| Formula | Space group | Method | Result |
|---|---|---|---|
| Zr6PtGa | Pm-3 | r2SCAN | ε_2 at 0.5 eV excluding the intraband (Drude) term 76; ε_2 at 0.75 eV excluding the intraband (Drude) term 59; ε_2 at 1 eV excluding the intraband (Drude) term 48; ε_2 at 1.25 eV excluding the intraband (Drude) term 42; ε_2 at 1.5 eV excluding the intraband (Drude) term 41; ε_2 at 2 eV excluding the intraband (Drude) term 31 |
| SrAu2Sn | Pnma | r2SCAN | ε_2 at 3 eV excluding the intraband (Drude) term 11; ε_2 at 5 eV excluding the intraband (Drude) term 4.9 |
| Ba2Pd6SnB | R-3m | r2SCAN | ε_2 at 0.5 eV excluding the intraband (Drude) term 75; ε_2 at 0.75 eV excluding the intraband (Drude) term 45; ε_2 at 1 eV excluding the intraband (Drude) term 21; ε_2 at 1.25 eV excluding the intraband (Drude) term 13; ε_2 at 1.5 eV excluding the intraband (Drude) term 12; ε_2 at 2 eV excluding the intraband (Drude) term 19 |
| CaCu2Sn | P63/mmc | r2SCAN | ε_2 at 3 eV excluding the intraband (Drude) term 9.3; ε_2 at 5 eV excluding the intraband (Drude) term 6.1 |
| Ca2Pt3Ga5 | Ibam | r2SCAN | ε_2 at 3 eV excluding the intraband (Drude) term 11; ε_2 at 5 eV excluding the intraband (Drude) term 8.5 |
| Y2PdAl | P4/mmm | r2SCAN | ε_2 at 3 eV excluding the intraband (Drude) term 12; ε_2 at 5 eV excluding the intraband (Drude) term 8.3 |
| V2RuGa | F-43m | r2SCAN | ε_2 at 0.5 eV excluding the intraband (Drude) term 1.8; ε_2 at 0.75 eV excluding the intraband (Drude) term 1.0; ε_2 at 1 eV excluding the intraband (Drude) term 5.0; ε_2 at 1.25 eV excluding the intraband (Drude) term 26; ε_2 at 1.5 eV excluding the intraband (Drude) term 33; ε_2 at 2 eV excluding the intraband (Drude) term 37 |
| W2AlB2 | P4/mbm | r2SCAN | ε_2 at 3 eV excluding the intraband (Drude) term 24; ε_2 at 5 eV excluding the intraband (Drude) term 11 |